Simulation summary

Q: What does r²SCAN ΔSCF on r²SCAN+rVV10 geometries give for a surface O atom (bonded to Zn, and to In of the adsorbate; 0.7 Å above the adsorbate-free surface's top heavy atom) beside the adsorbed product of the step O-H* + In(NMe2)3 → O-In(NMe2)2* + HNMe2 on ZnO(0001) (wurtzite, hydroxylated, 5.6 bridging OH/nm²) (adsorption density 0.92 nm⁻²) (remark: its lab check passed, but had no case like this; the slab has an unscreened polarization field; the slab's own field lowers the top's lines by roughly 0.2 eV against the substrate's; the product may have lower forms)?
A: The core-level O 1s binding energy (from the vacuum level of the adsorbate-free surface, calibrated to one measured line) is 531.59 eV, the core-level O 1s binding-energy shift (relative to the substrate's own line) is -1.69 eV and the initial-state part of the O 1s shift (relative to the substrate's own line) is -1.62 eV.

Q: What does PBEsol ΔSCF on r²SCAN+rVV10 geometries give for a surface O atom (bonded to Si, and to Ni of the adsorbate; accepting an H bond from O; level with the adsorbate-free surface's top heavy atom) beside the adsorbed product of the step O-H* + Ni(iPr-amd)2 → O-Ni(iPr-amd)* + HiPr-amd (iPr-amd = N,N'-diisopropylacetamidinato) on SiO2(101) (α-cristobalite, single SiOH: 4.9 nm⁻²) (adsorption density 0.61 nm⁻²) (remark: its lab check passed, but had no case like this; the product may have lower forms)?
A: The core-level O 1s binding energy (from the vacuum level of the adsorbate-free surface, calibrated to one measured line) is 536.25 eV and the core-level O 1s binding-energy shift (relative to the substrate's own line) is -1.70 eV.

Q: What does HSE06 ΔSCF on r²SCAN+rVV10 geometries give for a surface O atom (bonded to Hf, and to W of the adsorbate; accepting an H bond from O; level with the adsorbate-free surface's top heavy atom) beside the adsorbed product of the step O-W(NtBu)2(NMe2)* + H2O → O-W(NtBu)2(OH)* + HNMe2 (earlier: W(NtBu)2(NMe2)2 binds at O-H and loses NMe2 as HNMe2) on hydroxylated monoclinic HfO2(-111), with 2.3 terminal OH and 2.3 bridging OH per nm² (coverage 0.76 per nm²) (remark: its lab check passed, but had no case like this; the product may have lower forms)?
A: The core-level O 1s binding energy (from the vacuum level of the adsorbate-free surface, calibrated to one measured line) is 535.42 eV and the core-level O 1s binding-energy shift (relative to the substrate's own line) is 0.23 eV.